DFT results

crystal & symmetry & case & theory & remark & result \\
\hline
transition state of the gas-phase oxidative addition Cu(acac) + SiH2Cl2 → CuH(SiHCl2)(acac) & - & triplet path; acac: acetylacetonate & ωB97X-D3(BJ) & - & magnitude of the imaginary frequency 39 cm-1; total Hirshfeld charge on the first reactant's atoms 0.41 e; net spin population on the first reactant's atoms 1.32 \\
Ge(111) with a full layer of H, one on each top Ge atom & - & etch step (*Ge)3Ge(CH3) + HF(g) → (*Ge)2GeF(CH3) + *GeH (HF breaking the Ge-Ge back bond), in-plane supercell area: 1.25 nm2 & transition-state theory on rev-vdW-DF2//r2SCAN+rVV10 & r2SCAN+rVV10 missed its lab check on barriers & log10 of the rate of crossing the barrier in s⁻¹ (from the gas at 1 Torr, per free site, 25 °C) -26.7; log10 of the rate of crossing the barrier in s⁻¹ (from the gas at 1 Torr, per free site, 250 °C) -14.1; log10 of the rate of crossing the barrier in s⁻¹ (from the gas at 1 Torr, per free site, 600 °C) -7.3; log10 of the rate constant of crossing the barrier in s⁻¹ (from the adsorbed state, 25 °C) -19.8 \\
clean Ru(0001) surface & - & band of the Ru-O stretch of O bonded to C and Ru (2 modes per cell) at the reacting site before the step W(CO)5* → W(CO)4* + CO* (earlier: W(CO)6 dissociates at its bond to CO), slab model with a cell area of 1.0 nm² & r2SCAN+rVV10 & such values missed their lab check in r2SCAN+rVV10 & harmonic wavenumber of the band's lowest mode 307 cm-1; harmonic wavenumber of the band's highest mode 325 cm-1 \\
intact Si-O bond near the interface of m-HfO$_{2}$(001) on amorphous SiO$_{2}$ & - & 0.6 Å into the amorphous SiO2 from interface 1, total charge 0, reaction: Si-O + HCl → Si-Cl + H-O & HSE06 + transition-state theory with a kT/h prefactor & one path at one site in one model; the bonds that change differ from those named; an end point may not be fully relaxed; not checked against measurements & log10 of the zero-point-corrected forward rate per second (at 125 °C) -13.7; log10 of the zero-point-corrected forward rate per second (at 400 °C) -2.6; log10 of the zero-point-corrected reverse rate per second (at 125 °C) 4.5; log10 of the zero-point-corrected reverse rate per second (at 400 °C) 8.2 \\
regular As-As bond with 2 added H atoms near the Al$_{2}$O$_{3}$/As-terminated GaAs(001) interface & - & 1.0 Å below the upper Al$_{2}$O$_{3}$/As-terminated GaAs(001) interface (interface 1), in the GaAs & HISS & one site in one model; not checked against measurements & binding energy (positive if bound) relative to 2 free H atoms (charge 0 before and after) 4.49 eV; binding energy (positive if bound) relative to 2 free H atoms (Fermi level at the VBM of GaAs) 4.49 eV; binding energy (positive if bound) relative to 2 free H atoms (Fermi level at mid-gap of GaAs) 4.49 eV; binding energy (positive if bound) relative to 2 free H atoms (Fermi level at the CBM of GaAs) 4.49 eV \\
2H-AlN & - & Os$_{\mathrm{Al}}$ defect, charge 0, spin 1/2, about Cs symmetry, nucleus: Al with 4 N at 1.88 to 1.90 Å, 3.15 Å from the atom with the most spin, mean of 2 alike & HSE06 & the isotropic part lacks core polarization & principal ²⁷Al hyperfine value (smallest in size) 17.1 MHz; principal ²⁷Al hyperfine value (middle in size) 17.5 MHz; principal ²⁷Al hyperfine value (largest in size) 20.5 MHz \\
bare W(110) & - & C atom (bonded to 2 H, N and C; one of 2 alike) of intact adsorbed trimethyl(pyrrolidino)silane, coverage 0.88 per nm² & RPBE ΔSCF on r2SCAN+rVV10 geometries & not checked against measurements & core-level C 1s binding-energy shift (relative to C bonded to 2 H, N and C in gaseous SiMe3(NC4H8), after adding the adsorbate-free surface's work function) -0.58 eV \\
the gas-phase protolysis WH2Cp2 + (CH3)3CNH2 → WH((CH3)3CNH)Cp2 + H2 & - & - & transition-state theory with Eckart tunneling on ωB97M-V//ωB97X-D3(BJ) & this method missed its lab check on rates & log10 of the reaction probability per collision (100 °C, high-pressure limit) -43.7; log10 of the reaction probability per collision (200 °C, high-pressure limit) -35.8; log10 of the reaction probability per collision (300 °C, high-pressure limit) -30.6; log10 of the reaction probability per collision (400 °C, high-pressure limit) -26.9 \\
aqueous half-reaction [Cu(NH3)(H2O)5]³⁺ + e⁻ ⇌ [Cu(NH3)(H2O)4]²⁺ + H2O & - & - & r2SCAN-D4/SMD//B3LYP-D4 with no outer waters and a literature proton hydration energy & the same calculation in ωB97M-V/SMD missed its lab check; the method's mean absolute error on like measurements is 0.26 V & standard reduction potential vs SHE 2.47 V \\
F-43m phase of AlAs with Ge-for-As substitution at 6.25% of the As positions (doping level 1.4×10²¹ cm⁻³) & - & neutral dopants arranged periodically, fixed undoped r2SCAN cell, without spin-orbit interaction & r2SCAN & the same calculation in HSE06 missed its lab check & optical effective mass (undoped host with as many holes in rigid bands) 0.578 m_e; unscreened plasma energy (undoped host with as many holes in rigid bands) 1.80 eV \\
gas-phase dissociation WO2(OtBu)2 → WO(OtBu)2 + O & - & - & ωB97M-V//ωB97X-D3(BJ) & not checked against measurements & bond dissociation energy at 0 K 6.80 eV \\
BN & F-43m & H$_{\mathrm{N}}$ defect, neutral, H relaxed off-center & PBEsol (partly with r2SCAN force constants) + T-matrix & not checked against measurements; from a small supercell, whose images affect the defect strongly; rough, as a distortion around the defect is nearly unstable & lowest resonant phonon-scattering frequency (sharp or broad, from the scattering phase shifts) 9.4 THz \\
low-cristobalite SiO$_{2}$(101) with 4.9 single silanol groups per square nanometre & - & reaction O-SiH2(SiH3)* + O3 → O-SiH(SiH3)(OOOH)* (oxidant's insertion; following O-H* + Si3H8 → O-SiH2(SiH3)* + SiH4; the grafted Si is bonded to one O of the surface), 1.63 nm² simulation cell & RPBE//r2SCAN+rVV10 & not checked against measurements & adsorption energy before reaction (negative if bound) 0.08 eV; reaction energy (from the separated reactants to the product) -2.79 eV; reaction energy (from the separated reactants to the product, at the best site found) -2.98 eV \\
AlCpCl2* dissociating to AlCpCl* + Cl* on the mixed Al/Co termination of CoAl(110) & - & - & harmonic transition-state theory on r2SCAN+rVV10//rev-vdW-DF2 & the same calculation in rev-vdW-DF2 missed its lab check on barriers; an adsorbate's ring lies on the surface, and has nearly left its metal; the slab's lower magnetic state isn't used & log10 of the forward rate constant in s⁻¹ (200 °C) 11.9; log10 of the forward rate constant in s⁻¹ (300 °C) 12.0; log10 of the forward rate constant in s⁻¹ (400 °C) 12.1; log10 of the backward rate constant in s⁻¹ (300 °C, per site at unit coverages) 10.1 \\
gas-phase dissociative ionization e⁻ + RhCp(vtms)(CO) → RhCp(vtms)⁺ + CO + 2 e⁻ & - & vtms: vinyltrimethylsilane & B2GP-PLYP-D3(BJ)//ωB97X-D3(BJ) & not checked against measurements & thermochemical threshold energy at 0 K 8.30 eV \\
4H-SiC & - & Cl$_{\mathrm{C}}$-Al$_{\mathrm{Si}}$ pair, 4H polytype, charge +1, spin 1/2, on the hexagonal site of C and the hexagonal site of Si, about Cs symmetry, nucleus: Si with 4 C at 1.89 to 1.91 Å and 1 Si at 2.64 Å, 2.64 Å from the atom with the most spin & PBEsol on HSE06 geometries & - & net spin on the atom (in its Voronoi cell) 0.045 electrons \\
gas-phase insertion reaction of SiHCl with HfI$_{4}$ giving Hf(SiHClI)I$_{3}$ & - & - & r2SCAN-D4//ωB97X-D3(BJ) & the same calculation in ωB97M-V missed its lab check on transition metals' reaction enthalpies; the bond is only partly broken in the product & reaction enthalpy at 298 K -116.7 kJ/mol \\
exchange reaction WH$_{3}$(O)Cl(g) + AlH$_{3}$(g) → WH$_{4}$(O)(g) + AlH$_{2}$Cl(g) & - & - & collision-limit rate theory on ωB97M-V//ωB97X-D3(BJ) & not checked against measurements; no saddle was found, and the real rate may be far lower; the pair may be trapped as a complex & log10 of an upper bound on the reaction probability per collision (100 °C, high-pressure limit) -3.3; log10 of an upper bound on the reaction probability per collision (200 °C, high-pressure limit) -2.4; log10 of an upper bound on the reaction probability per collision (300 °C, high-pressure limit) -1.9; log10 of an upper bound on the reaction probability per collision (400 °C, high-pressure limit) -1.5 \\
Hf at the Σ3 (110) twist grain boundary in bcc Mo & - & substituting on the most compressed Mo site, one solute atom per 0.84 nm² & r2SCAN & this method missed its lab check & segregation energy from a substitutional site in bulk Mo (negative if bound) 0.10 eV \\
non-crystalline Ga-Zn oxide of metal composition Ga:Zn = 5:1 & - & Zn atom (neighbours O at 1.86, 1.87, 2.11 and 2.42 Å; nearest metal Ga at 2.81 Å; 2.44 Å from the defect) at an O vacancy (charge +2; the missing O was bonded to 2 Ga and 1 Zn; nearest metals Ga at 1.8 Å, Zn at 2.4 Å, Ga at 2.5 Å, Ga at 3.2 Å and Ga at 3.5 Å) & r2SCAN & such values missed their lab check; a learned potential made the glass & quadrupole coupling C_Q of ⁶⁷Zn -45.8 MHz; field-gradient asymmetry η 0.84 \\
Al$_{7}$BN$_{8}$ & Cm & Re$_{\mathrm{B}}$ defect, ordered phase of the alloy & DD-RSH-CAM & a charge may not be stable; the carriers may be the host's own & lowest stable charge -4 e \\
a-InGaZnO (In:Ga:Zn = 1:2:1) & - & O atom (bonded to 2 In and 1 Ga; 2.96 Å from the defect) at an O vacancy with one H 3.9 Å away (charge -1; as H on metal; the missing O was bonded to 1 In, 2 Ga and 1 Zn; the metals nearest to the vacant site are Ga at 1.8 Å, In at 2.0 Å, In at 2.2 Å, Zn at 2.5 Å and In at 3.2 Å) & HSE06 on r2SCAN geometries & such values missed their lab check; a learned potential made the glass; the structure isn't a minimum in HSE06; metals trap two of the electrons, and in HSE06 such forms are almost never as stable as charge +1 & quadrupole coupling C_Q of ¹⁷O 3.82 MHz \\
(0001)-oriented wurtzite Al$_{0.67}$Sc$_{0.33}$N between shorted (111)-oriented platinum electrodes & - & 8 cation planes thick, ordered alloy with zigzag chains of the rarer cation, fcc Pt strained to fit the film, abrupt single-domain model, with Ta in place of the metal of the electrode's first plane at its top interface, polarized toward the top interface, planes counted from the interface that the polarization points away from & r2SCAN+rVV10 & not checked against measurements; an electrode reconstructed & mean cation Bader charge in cation plane 1 2.23 e; mean cation Bader charge in cation plane 2 2.23 e; mean cation Bader charge in cation plane 3 2.23 e; mean cation Bader charge in cation plane 4 2.23 e; mean cation Bader charge in cation plane 5 2.23 e; mean cation Bader charge in cation plane 6 2.23 e \\
a-InGaZnO (In:Ga:Zn = 2:3:1) & - & Ga atom (bonded to 4 O; 3.43 Å from the defect) at an O vacancy with one H 2.0 Å away (charge -1; as H on metal; the missing O was bonded to 1 In and 2 Ga; the metals nearest to the vacant site are In at 1.5 Å, Ga at 2.0 Å, Ga at 2.6 Å, Zn at 3.3 Å and Ga at 3.4 Å) & HSE06 on r2SCAN geometries & such values missed their lab check; a learned potential made the glass; it may ionize in a larger cell; metals trap two of the electrons, and in HSE06 such forms are almost never as stable as charge +1 & quadrupole coupling C_Q of ⁷¹Ga 10.1 MHz \\
Me-amd adsorbed on Co/Si-terminated CoSi2(110) & - & Me-amd: N,N'-dimethylacetamidinate & rev-vdW-DF2 & - & net Bader charge on the adsorbate -0.64 e; work function change on adsorption (one adsorbate per 1.21 nm²) -1.17 eV; highest harmonic wavenumber of the adsorbate 3069 cm-1 \\
the reactant complex of the gas-phase ligand exchange TiH2I2 + AlH3 → TiH3I + AlH2I & - & singlet & ωB97X-D3(BJ) & - & Al-I distance (bond that the reaction forms) 4.30 Å; Al-I Mayer bond order (bond that the reaction forms) 0.00 \\
Nb & Im-3m & Rh migration by the vacancy mechanism, on Nb's site, paired with a vacancy of Nb & PBEsol on r2SCAN geometries & the same calculation in r2SCAN missed its lab check on differences between solutes & activation energy of diffusion with equilibrium vacancies 4.25 eV; activation energy of diffusion at a fixed vacancy concentration 1.39 eV \\
non-crystalline In-Ga oxide of metal composition In:Ga = 1:2 & - & O atom (bonded to 1 In and 2 Ga; 2.38 Å from the defect) at interstitial H (charge +1; as a hydroxyl; nearest metals Ga at 2.3 Å, Ga at 2.4 Å, In at 2.8 Å, Ga at 3.0 Å and Ga at 3.0 Å) & r2SCAN & such values missed their lab check; a learned potential made the glass & quadrupole coupling C_Q of ¹⁷O 4.99 MHz; field-gradient asymmetry η 0.41 \\
gaseous Mo(CH3O)2Cl3 & - & - & ωB97X-D3(BJ) & - & dipole moment 4.25 D \\
Cu at the coincidence-site interface formed by joining Mo(110) to Ti(0001) & - & 1 solute per 1.05 nm², 15:14 surface unit cell match, twist angle 0.4°, Ti strain 1.4% and -0.6% & PBEsol & the same calculation in r2SCAN missed its lab check; an idealized interface, with no sites tried inside the Ti; the partner has distorted; may depend strongly on the coverage & Rice-Wang change in the work of separation per solute atom (negative if embrittling) (solute on the Ti fracture surface) 0.74 eV \\
CH$_{3}$CH(CH$_{3}$)NC(CH$_{3}$)NC(CH$_{3}$)CH$_{3}$/NiAl(100) (Al-terminated) & - & - & detailed balance with unit sticking on optB88-vdW//rev-vdW-DF2 & the same calculation in rev-vdW-DF2 missed its lab check on binding energies & log10 of the desorption rate constant in s⁻¹ (200 °C) -18.5; log10 of the desorption rate constant in s⁻¹ (300 °C) -11.8; log10 of the desorption rate constant in s⁻¹ (400 °C) -7.1 \\
Si$_{3}$Ge:In (P-4m2, [In] = 1.9×10²⁰ cm⁻³, 0.521% of Si sites) & - & chemically ordered alloy, neutral supercell dopants, site coordinated by 2 Si + 2 Ge, host r2SCAN lattice constants, mm2 site symmetry, SOC neglected & LAK on r2SCAN geometries & not checked against measurements; another form is close in energy, and other methods may prefer it & Fermi level below the valence band edge (undoped host with as many holes in jellium) 0.120 eV \\